Simulation summary

We ran r²SCAN ΔSCF on r²SCAN+rVV10 geometries on a Hf atom (bonded to 4 I, and to 2 O of the surface) of intact adsorbed HfI4 on amorphous SiO2 with 2.1 OSiMe3 and 2.1 OH per nm² (coverage 0.69 per nm²) (remark: not checked against measurements; one small patch, and a learned potential made the glass; the surface is metastable, as it has a lower form; less sure for a transition metal in a compound) and found that its ΔEB(Hf 4f7/2) relative to Hf bound to 4 I in HfI4(g) is -1.59 eV, its initial-state Hf 4f7/2 chemical shift referenced to Hf bonded to 4 I atoms in the free HfI4 molecule is -0.87 eV and its screening term in ΔEB(Hf 4f7/2) relative to Hf bound to 4 I in HfI4(g) is -0.72 eV.